{"formula": "VSn2S5Se", "sg": "Cm, #8", "case": "free-standing 2D crystal, 2 layers", "xc": "rVV10", "⟨d_NN⟩ [Å]": 2.495, "height difference Δz between the highest and lowest atoms [Å]": 9.263, "avg. interlayer spacing [Å]": 5.787}
{"formula": "MgScNiCu", "sg": "F-43m, #216", "case": "(1 1 0)-oriented surface, 6.6 Å film", "xc": "r²SCAN", "⟨d_NN⟩ [Å]": 2.604, "separation of the film's two opposite outermost atomic planes [Å]": 4.562, "shortest nearest-neighbor distance [Å]": 2.494}
{"formula": "La4YSe5", "sg": "I4/mmm, #139", "case": "(1 1 0)-oriented surface, 8.9 Å film", "xc": "r²SCAN", "⟨d_NN⟩ [Å]": 2.911, "separation of the film's two opposite outermost atomic planes [Å]": 6.445, "shortest nearest-neighbor distance [Å]": 2.709}
{"formula": "Fe2PtNi", "sg": "I4/mmm, #139", "case": "(1 0 0)-oriented surface, 7.3 Å film", "xc": "r²SCAN", "⟨d_NN⟩ [Å]": 2.539, "separation of the film's two opposite outermost atomic planes [Å]": 5.561, "shortest nearest-neighbor distance [Å]": 2.504}
{"formula": "ordered InP0.25As0.75", "sg": "Pmn2_1, #31", "case": "(1 0 0)-oriented surface, 4.3 Å film", "xc": "HSE", "⟨d_NN⟩ [Å]": 2.553, "separation of the film's two opposite outermost atomic planes [Å]": 2.785, "shortest nearest-neighbor distance [Å]": 2.484}
{"formula": "BiGaTeO6", "sg": "P312, #149", "case": "(11-20)-oriented surface, 5.2 Å film", "xc": "HSE", "⟨d_NN⟩ [Å]": 1.882, "separation of the film's two opposite outermost atomic planes [Å]": 4.555, "shortest nearest-neighbor distance [Å]": 1.812}
{"formula": "TbTiSi", "sg": "P4/nmm", "case": "(100) surface, 4.0 Å film", "xc": "GGA-PBEsol", "⟨d_NN⟩ [Å]": 2.645, "separation of the film's two opposite outermost atomic planes [Å]": 2.248, "shortest nearest-neighbor distance [Å]": 2.564}
{"formula": "Al3AsSb2", "sg": "P6_3mc, #186", "case": "(10-10)-oriented surface, 11.0 Å film", "xc": "HSE", "⟨d_NN⟩ [Å]": 2.544, "separation of the film's two opposite outermost atomic planes [Å]": 9.354, "shortest nearest-neighbor distance [Å]": 2.352}
{"formula": "hexagonal gadolinium oxysulphide", "sg": "P-3m1, #164", "case": "(10-11)-oriented surface, 11.8 Å film", "xc": "GGA-PBEsol", "⟨d_NN⟩ [Å]": 2.314, "separation of the film's two opposite outermost atomic planes [Å]": 10.62, "shortest nearest-neighbor distance [Å]": 2.100}
{"formula": "NaBaAgSnSe4", "sg": "I-4, #82", "case": "(1 0 0)-oriented surface, 7.4 Å film", "xc": "HSE", "⟨d_NN⟩ [Å]": 2.685, "separation of the film's two opposite outermost atomic planes [Å]": 6.995, "shortest nearest-neighbor distance [Å]": 2.494}
{"formula": "ScAsTe", "case": "film, in (010) orientation,, about 8 Å thick (on the ordered crystal's own axes), with Bi for the outermost As", "xc": "GGA-PBEsol", "⟨d_NN⟩ [Å]": 2.785, "height difference Δz between the highest and lowest atoms [Å]": 6.629, "substituent–host NN distance in the slab [Å]": 2.827}
{"formula": "Ru5Ir6Co", "sg": "Immm, #71", "case": "(0 0 1)-oriented surface, 17.0 Å film", "xc": "r²SCAN", "⟨d_NN⟩ [Å]": 2.621, "separation of the film's two opposite outermost atomic planes [Å]": 15.14, "shortest nearest-neighbor distance [Å]": 2.559}